1. amorphous InGaZnO4 of low density (5.53 g/cm³), O atom (neighbours Zn at 1.91 Å (which has 4 O), Zn at 2.04 Å (4 O), In at 2.18 Å (6 O), In at 2.25 Å (5 O)), defect-free, quenched sample 1, 1 eV broadening, energy scale calibrated to ZnO's measured peak: r2SCAN with half a core hole (remark: such values missed their lab check; a learned potential made the glass) onset of the O K-edge absorption (where the cross-section reaches 0.25 Mb) 531.60 eV, centroid of the O K-edge absorption (over 528 to 548 eV) 538.66 eV, peak energy of the O K-edge absorption (1st of 4 peaks) 533.2 eV, peak energy of the O K-edge absorption (2nd of 4 peaks) 536.3 eV, peak energy of the O K-edge absorption (3rd of 4 peaks) 539.4 eV, peak energy of the O K-edge absorption (4th of 4 peaks) 545.7 eV